Calculated properties

ferroelectric orthorhombic HfO₂, nitrogen substituting for oxygen (N(O)), 3-coordinate O site, mean O–Hf bond length 2.10 Å, spin-only moments 1 μB (charge +4) and 0 μB (charge +3)
functional: DFT (r2SCAN)
remark: it has rearranged away from the named sites; one charge is never the lowest (negative U); such energies were too low in their lab check
vertical emission energy for recombination of a conduction band electron with the defect in charge state +4: 3.42 eV
vertical optical transition energy for hole ionization at q = +4: 1.52 eV